Computed values

According to DFT (r2SCAN), Ge1 Li1 Lu1 Pt1 in F-43m has a formation energy from the elements of -0.9 eV/atom. At the DFT (r2SCAN) level, D019 WCo3 (in the ferromagnetic phase) (remark: doubtful: it includes the strain energy of another functional's geometry) shows a formation energy from the elements of 0.1 eV/atom. According to DFT (PBEsol), Cd1 Ce1 Cu1 in P-62m has a formation energy from the elements of -0.1 eV/atom. According to WC, Li1 Na2 P1 Se4 in I-4 has a formation energy from the elements of -0.7 eV/atom. At the DFT-LDA level, niobium dioxide in Pa-3 (remark: doubtful: it includes the strain energy of another functional's geometry) shows a formation energy from the elements of -2.7 eV/atom. In the lab, NbO2 (I41/a) shows a formation enthalpy of -799 kJ/mol (298 K). At the DFT (PBEsol) level, As1 Li2 Ni3 in R-3m shows a formation energy from the elements of -0.3 eV/atom. At the r2SCAN-L level, TiZr2Ru4Ge2Si2 in Immm (remark: doubtful: it includes the strain energy of another functional's geometry) shows a formation energy from the elements of -0.6 eV/atom. According to MS-B86bl, Ge1 Ru3 in Pm-3m (remark: doubtful) has a formation energy from the elements of 0.2 eV/atom. At the OFR2 level, Bi2 O8 Ta1 Y1 in Immm (remark: doubtful: it includes the strain energy of another functional's geometry) shows a formation energy from the elements of -2.1 eV/atom. At the DFT-LDA level, Sc3 Te4 in I-43d shows a formation energy from the elements of -1.1 eV/atom. At the DFT (PBEsol) level, V2 W7 in P-3m1 shows a formation energy from the elements of -0.1 eV/atom. According to RPA@r2SCAN, tungsten phosphide in P6_3/mmc has a formation energy from the elements of 0.4 eV/atom.